Simulation summary

## monoclinic HgSeTe2Zn2 [Pm], neutral Te-site vacancy (V_Te) (site 2 of 4), 24-atom cell
PBEsol results
calculated largest spacing between adjacent energy levels near the Fermi level: 0.480 eV
calculated E_LUMO − E_HOMO: 0.480 eV